{"compound": "Cs2GeCl4Br2", "space_group": "I4/mmm", "method": "LDA", "minimum optical phonon frequency ω_min at the Γ point (imaginary modes negative) [cm⁻¹]": 53.20}
{"compound": "alpha-V2O5", "space_group": "Pmmn", "method": "r2SCAN", "minimum optical phonon frequency ω_min at the Γ point (imaginary modes negative) [cm⁻¹]": 65.89}
{"compound": "GaInNSb", "space_group": "Pmn21, No. 31", "method": "PBEsol", "minimum optical phonon frequency ω_min at the Γ point (imaginary modes negative) [cm⁻¹]": 42.29}
{"compound": "ordered In0.5Ga0.5B2N3", "space_group": "Cm, No. 8", "method": "PBEsol", "minimum optical phonon frequency ω_min at the Γ point (imaginary modes negative) [cm⁻¹]": 49.56}
{"compound": "CoGe", "space_group": "P6/mmm, No. 191", "method": "HSE06", "minimum optical phonon frequency ω_min at the Γ point (imaginary modes negative) [cm⁻¹]": -54.60}
{"compound": "NH4At", "space_group": "Imm2, No. 44", "system": "+1% (001) biaxial strain", "method": "PBEsol", "remark": "doubtful: two programs disagree under PBEsol", "minimum optical phonon frequency ω_min at the Γ point (imaginary modes negative) [cm⁻¹]": -78.76}
{"compound": "HfTiAu2", "space_group": "P4mm", "system": "at 10 GPa", "method": "HSE06", "minimum optical phonon frequency ω_min at the Γ point (imaginary modes negative) [cm⁻¹]": 114.5}
{"compound": "Sc3InS6", "space_group": "R3", "method": "LDA", "minimum optical phonon frequency ω_min at the Γ point (imaginary modes negative) [cm⁻¹]": 86.59}
{"compound": "B3AlP3As", "space_group": "Amm2, No. 38", "method": "GFN1-xTB (tight binding)", "minimum optical phonon frequency ω_min at the Γ point (imaginary modes negative) [cm⁻¹]": -61.79}
{"compound": "NbYSe4", "space_group": "C2/c, No. 15", "system": "-1% (010) biaxial strain", "method": "PBEsol", "minimum optical phonon frequency ω_min at the Γ point (imaginary modes negative) [cm⁻¹]": 38.92}
{"compound": "In3AlP2", "space_group": "Ibam", "system": "on the lattice of Na3AlP2", "method": "r2SCAN", "minimum optical phonon frequency ω_min at the Γ point (imaginary modes negative) [cm⁻¹]": -81.84}
{"compound": "In2Zn2NiPdZr2", "space_group": "P-4m2, No. 115", "method": "MACE-MPA-0 (machine-learned potential)", "minimum optical phonon frequency ω_min at the Γ point (imaginary modes negative) [cm⁻¹]": 11.12}